HSE06 on r²SCAN geometries gives an O atom (bonded to 1 In and 3 Zn; 2.70 Å from the defect) at an O vacancy holding one H (charge -1; as H on metal; the missing O was bonded to 2 Ga and 1 Zn; nearest metals Ga at 1.9 Å, Zn at 2.1 Å, Ga at 2.7 Å, Ga at 3.1 Å and Zn at 3.4 Å) in amorphous InGaZnO4 (remark: such values missed their lab check; a learned potential made the glass; it may ionize in a larger cell; metals trap two of the electrons, and in HSE06 such forms are almost never as stable as charge +1) a ¹⁷O NMR quadrupolar coupling parameter C_Q of -2.62 MHz.